Calculated properties

r2SCAN gives strontium tantalum oxynitride (SrTaO2N) (No. 9) a volume of 13.1 Å³/atom.
r2SCAN gives NbNi4Ga (No. 12) a mean Bader charge (Nb) of 1.21 e, a mean Bader charge (Ni) of -0.34 e and a mean Bader charge (Ga) of 0.16 e.
r²SCAN+rVV10 predicts that C8H10F3N3O4 (No. 1) has an electrons per atom (filled shells, C 2p) of 2.3, a band centre from the valence band top (filled shells, C 2p) of -5.78 eV, an electrons per atom (filled shells, H 1s) of 0.6, a band centre from the valence band top (filled shells, H 1s) of -6.82 eV, an electrons per atom (filled shells, O 2p) of 4.7 and a band centre from the valence band top (filled shells, O 2p) of -2.85 eV.
r²SCAN+rVV10 gives TlCuPaTe3 (No. 63) a magnetic moment of 0.00 μB/atom.
r2SCAN gives Ag5Au6Ge (Immm) a mean interband ε2 from 800 to 2500 nm of 54.
r2SCAN gives 193Ir Mössbauer spectroscopy of V2Ir5Pt (No. 38) a mean isomer shift against Ir metal of 0.58 mm/s.
r2SCAN gives TbPtAl (No. 62) a mean Bader basin volume (Tb) of 16.7 Å³, a mean Bader basin volume (Pt) of 32.9 Å³ and a mean Bader basin volume (Al) of 9.4 Å³.
r²SCAN+rVV10 gives promethium chloride (PmCl3) (No. 194) an electron mass (in the ab plane) of 1.2 m_e and an electron mass (along c) of 0.51 m_e.
r2SCAN gives NiCu2Au (I-4m2) a nearest neighbours (Cu–Cu) of 2.61 Å, a nearest neighbours (Ni–Au) of 2.61 Å and a nearest neighbours (Ni–Cu) of 2.61 Å.
r2SCAN predicts that chalcopyrite copper indium sulfide has a distance to the next valence band of 0.00 eV.
r2SCAN predicts that Hf3IrCu2Al3 (P-62m) has a formation energy of -0.64 eV/atom.
r²SCAN+rVV10 shifted to the HSE06 gap predicts that C3H5N3S (P21/c) has a refractive index at 589 nm (at 45° from a) of 1.62, a refractive index at 589 nm (along b) of 1.87 and a refractive index at 589 nm (at 16° from c) of 1.91.
r2SCAN gives ScTiRuO6 (No. 163) an energy above hull of 13 meV/atom, a cohesive energy of 6.14 eV/atom and a density of 4.82 g/cm³.
r2SCAN predicts that NdRh3B (No. 221) has a bulk modulus of 185 GPa.
r²SCAN+rVV10 shifted to the HSE06 gap predicts that bismuth(III) sulfide (Bi2S3) (No. 12) has a calculated onset above band gap of 0.63 eV, an onset of direct absorption at 10 per μm of 2.32 eV, a direct absorption at 589 nm of 5.0 per μm and an efficiency of an ideal solar cell 0.5 μm thick by direct absorption of 18.0 %.
r2SCAN predicts that HfAgGa2 (No. 123) has a plasma frequency of 5.38 eV, a rms Fermi velocity of 7.95 ×10⁵ m/s, a resistivity times mean free path of 14.4 ×10⁻¹⁶ Ω m², a lowest plasma frequency of 4.93 eV, a highest plasma frequency of 6.19 eV and a resistivity times mean free path along best axis of 10.5 ×10⁻¹⁶ Ω m².
r2SCAN predicts that Ca3Si2N2 (P21/m) has an absorption of a small sphere in water (400 to 700 nm) of 10 μm²/μm³ and an absorption of a small sphere in water (700 to 1350 nm) of 8.4 μm²/μm³.
r2SCAN predicts that LaAu2Ge (No. 194) has a states at the Fermi level of 0.53 per eV per atom.
r²SCAN+rVV10 predicts that Ba2GaSbS5 (Pnma) has a band centre from the valence band top (filled shells, Sb 5s) of -7.70 eV, an electrons per atom (filled shells, Sb 5p) of 2.4, an electrons per atom (filled shells, S 3p) of 4.9 and a band centre from the valence band top (filled shells, S 3p) of -1.79 eV.
r²SCAN+rVV10 predicts that TiSnSe4 (No. 10) has an absorption of a small sphere in water (400 to 700 nm) of 12 μm²/μm³ and an absorption of a small sphere in water (700 to 1350 nm) of 5.5 μm²/μm³.
r²SCAN+U predicts that KNa2BaFeTi3Si4O18 (No. 1) has a mean Bader basin volume (K) of 17.9 Å³, a mean Bader basin volume (Na) of 8.4 Å³, a mean Bader basin volume (Ba) of 23.0 Å³, a mean Bader basin volume (Fe) of 8.1 Å³, a mean Bader basin volume (Ti) of 7.5 Å³ and a mean Bader basin volume (Si) of 2.8 Å³.
HSE06 gives RbHSO4 (Pc) a calculated band gap of 7.37 eV.
HSE06 gives Ce3AgSiS7 (No. 173) a hole mass in the heaviest direction of 6.4 m_e, a hole density of states mass of 2.2 m_e and an effective density of valence states at 300 K of 8.2e+19 per cm³.
Experiment gives SbSBr (Pnma) an optical gap of 2.22 eV (optical absorption). HSE06 predicts that antimony sulfobromide (SbSBr) (No. 62) has a calculated band gap of 2.39 eV.
r²SCAN+rVV10 predicts that C7H9AuN4S2 (No. 2) has an electron effective mass of 2.00 m_e.
r2SCAN predicts that Sr2Pd3As5 (Ibam) has a mean Bader charge (Sr) of 1.44 e, a mean Bader charge (Pd) of -0.35 e and a mean Bader charge (As) of -0.37 e.
r2SCAN predicts that Ni6ZnGa5 (Cmmm) has a unscreened plasma energy of free electrons of 6.87 eV, a least unscreened plasma energy over polarisations of 6.73 eV, a lowest plasmon of 15.34 eV, a plasmonic quality −ε1/ε2 at 633 nm of 0.15, a sunlight absorbed by an opaque piece of 38 % and a daylight through a 10 nm film of 41 %.
r2SCAN gives CaZn2IrO6 (C2/c) a largest spin moment within a sphere of 1.04 μB.
r2SCAN gives Hf2ZnN (No. 166) an absorption of a small sphere in water (400 to 700 nm) of 17 μm²/μm³ and an absorption of a small sphere in water (700 to 1350 nm) of 4.6 μm²/μm³.
r2SCAN gives Ra3In2MoO9 (No. 164) a hole mass (in the ab plane) of 2.0 m_e.
r2SCAN predicts that Ni6Ga8Si (No. 148) has an elastic constant (C11) of 248 GPa, an elastic constant (C12) of 102 GPa, an elastic constant (C13) of 81.2 GPa, an elastic constant (C33) of 314 GPa, an elastic constant (C44) of 76.8 GPa and an elastic constant (C14) of 0.1 GPa.
r2SCAN predicts that Rh2NiSi (Fm-3m) has a mean Bader basin volume (Rh) of 14.9 Å³, a mean Bader basin volume (Ni) of 9.6 Å³ and a mean Bader basin volume (Si) of 10.3 Å³.